crystal, case, theory, remark, energy of the initial state relative to the neutral dangling bond alone and HF in the gas [eV]
threefold-coordinated As with a dangling bond (bonded to three Ga) near the HfO₂/GaAs(110) interface, "1.2 Å into the GaAs from interface 2, the lower (110) face of GaAs against HfO2, total charge 0, reaction: As• + HF → As-F + H", HISS, "one path at one site in one model; the dangling bond's spin starts on another atom; the released atom ends up bonded, not free; an end point may not be fully relaxed; the path dips below its start; the reactants have a lower arrangement; not checked against measurements", 0.30